When Al₂B₂N₂AsP in P6̄m2, No. 187 (superlattice with 2/2 periodicity) is calculated with PBE+D3(BJ), the E_f is -0.29 eV per atom.

We ran r2SCAN meta-GGA on Th₂Sn₃Bi₃ in R3̄m, No. 166 (superlattice with 1/1 periodicity) and found that its E_f is -0.38 eV per atom.

When NbMoNi₆ in Pmm2, No. 25 (superlattice with 1/1 periodicity) is calculated with DFT (PBE), the E_f is -0.21 eV per atom.

When an isolated sheet of molybdenum ditelluride (MoTe₂) is calculated with DFT-LDA, the E_f is -0.16 eV per atom.

When HfMoN2 in P-3m1 is calculated with PET-OMAD-S (machine-learned potential), the E_f is -1.01 eV per atom.

We ran MACE-MPA-0 (machine-learned potential) on SnPbSTe in Pm, No. 6 (superlattice with 4/4 periodicity) and found that its E_f is -0.39 eV per atom.

When an isolated sheet of GeBrI is calculated with DFT-LDA, the E_f is -0.74 eV per atom.

We ran DFT (PBE) on PdPtGeSi in P2₁, No. 4 (superlattice with 2/2 periodicity) and found that its E_f is -0.53 eV per atom.

We ran MS2 on Ti4CoNiCu2 in P4mm (1 + 1 superlattice) (remark: doubtful: it includes the strain energy of another functional's geometry) and found that its E_f is -0.19 eV per atom.

We ran DFT (PBE) on ZrTiCr₂N₄ in P4/mmm, No. 123 (superlattice with 1/1 periodicity) and found that its E_f is -1.04 eV per atom.

We ran DFT (PBE) on tetragonal BaO2 in I4/mmm and found that its E_f is -1.88 eV per atom. Experiment gives it a formation enthalpy of -629.7 kJ/mol (298 K).

When Ba₂AsPBr₂ in P1, No. 1 (superlattice with 1/1 periodicity) is calculated with DFT-LDA (remark: doubtful: it includes the strain energy of another functional's geometry), the E_f is -1.08 eV per atom.

We ran DFT (PBE) on Zr₂HfCN₂ in I4/mmm, No. 139 and found that its E_f is -1.54 eV per atom.

When Be4CuMg in F-43m is calculated with DFT (PBE), the E_f is -0.02 eV per atom.

When ScInGa₂O₆ in P3̄m1, No. 164 (superlattice with 1/1 periodicity) is calculated with DFT (PBE), the E_f is -2.21 eV per atom.

We ran TPSS on CdMg₃S₄ in Cm, No. 8 and found that its E_f is -1.28 eV per atom.

When Au₃CuSn₂Sb₂ in P2/m, No. 10 (superlattice with 1/1 periodicity) is calculated with DFT (PBE), the E_f is -0.09 eV per atom.

We ran DFT (PBE) on MgZnSi₂O₆ in P2/m, No. 10 (superlattice with 2/2 periodicity) and found that its E_f is -2.30 eV per atom.

When CaFeO₂ in P4/mmm, No. 123 is calculated with DFT (PBEsol), the E_f is -2.10 eV per atom.

We ran DFT (PBE) on Li₂SrNb₂O₇ in I4/mmm, No. 139 and found that its E_f is -2.69 eV per atom.

When Y2PtAuZn2 in P4mm (2 + 2 superlattice) is calculated with DFT (PBE) (remark: doubtful: it includes the strain energy of another functional's geometry), the E_f is -0.65 eV per atom.

We ran DFT-LDA on In2AlGaSb4 in R3m (1 + 1 superlattice) (remark: doubtful: it includes the strain energy of another functional's geometry) and found that its E_f is -0.06 eV per atom.

When MoWRu4Co2 in P-6m2 (1 + 1 superlattice) is calculated with DFT (PBE), the E_f is 0.14 eV per atom.

When EuSrAgAuAs2 in P3m1 (1 + 1 superlattice) is calculated with rSCAN (remark: doubtful: it includes the strain energy of another functional's geometry), the E_f is -0.97 eV per atom.

We ran r2SCAN meta-GGA on Mg₃Zn₃S₂Se₄ in P4̄m2, No. 115 (superlattice with 1/1 periodicity) and found that its E_f is -1.19 eV per atom.

We ran DFT (PBE) on PbSnSeTe in P4/mmm, No. 123 (remark: doubtful: it includes the strain energy of another functional's geometry) and found that its E_f is -0.35 eV per atom.

We ran PET-OMAD-S+D3(BJ) (machine-learned potential) on an isolated sheet of ScBiSe₂Te and found that its E_f is -0.74 eV per atom.

We ran DFT (PBEsol) on Fe2Co2NiPd in P3m1 (2 + 2 superlattice) and found that its E_f is 0.10 eV per atom.

When an isolated sheet of niobium disulfide (NbS₂) is calculated with PET-OMat-S (machine-learned potential) (remark: doubtful: it includes the strain energy of another functional's geometry), the E_f is -1.02 eV per atom.

We ran PBE+D3(BJ) on MgCdZn₂S₃Te in Pmm2, No. 25 (superlattice with 3/3 periodicity) (remark: doubtful: it includes the strain energy of another functional's geometry) and found that its E_f is -0.80 eV per atom.

We ran DFT-LDA on TiSnSi2Ge4 in P-42m (1 + 1 superlattice) (remark: doubtful: it includes the strain energy of another functional's geometry) and found that its E_f is 0.23 eV per atom.

When AgYF₄ in R3̄m, No. 166 is calculated with revTPSS (remark: doubtful: it includes the strain energy of another functional's geometry), the E_f is -2.97 eV per atom.